formula, case, functional, remark, adsorbate net charge from Bader charge analysis [e], change in work function due to adsorption [eV], maximum harmonic vibrational wavenumber of the adsorbate [cm-1]
further H atom added to Ru(0001) with an existing H coverage of 11.8 atoms nm⁻², 1.02 nm² cell, rev-vdW-DF2, -, -0.23, -0.01, 1133
CH3OH adsorbed on a (321) molybdenum surface already carrying 1.8 acetylacetonate groups per square nanometer, "1.67 nm² cell, acac: acetylacetonate", rev-vdW-DF2, the layer has a lower arrangement that the search missed, -0.05, -0.30, 3076